Simulation summary

DD-PBE0 on HSE06 geometries gives a Sr atom occupying an Al lattice site in wurtzite AlN (P63mc) (charge +2, spin 3/2, about Cs symmetry, nucleus: Al with 4 N at 1.84 to 1.91 Å, 1.91 Å from the atom with the most spin, mean of 4 alike) (remark: the ground state is unsure; the isotropic part lacks core polarization) an isotropic ²⁷Al hyperfine coupling a of -8.98 MHz and an axial ²⁷Al hyperfine coupling b (A∥ = a + 2b) of 0.27 MHz.